{"compound": "amorphous 4:1:1 indium-gallium-zinc oxide", "system": "In atom (bonded to 4 O and 1 H; to 5 O without the defect; 1.94 Å from the defect) at an O vacancy holding two H (charge 0; as two H on metals; the missing O was bonded to 4 In; nearest metals In at 2.2 Å, In at 2.2 Å, In at 2.2 Å, In at 2.3 Å and In at 3.7 Å)", "method": "HSE06 on r2SCAN geometries", "remark": "such values missed their lab check, which had only other elements; a learned potential made the glass; includes a lasting rearrangement of the glass", "C_Q (e²qQ/h) of ¹¹⁵In [MHz]": 279}
{"compound": "W/o-Hf0.5Zr0.5O2/W stack in short circuit ((001)-oriented Pca2_1 film, (110)-oriented metal)", "system": "8 cation planes, ordered cation sublattice, film's in-plane lattice imposed on bcc W, abrupt monodomain model, P taken from the cubic fluorite reference, top-interface O excess of 1/2 per topmost cation", "method": "RPBE on r2SCAN+rVV10 geometries", "remark": "not checked against measurements", "ΔΦBn (mean of top and bottom interfaces, up minus down polarization) [eV]": -0.29, "up-polarity energy with respect to down polarity [J/m2]": 0.03}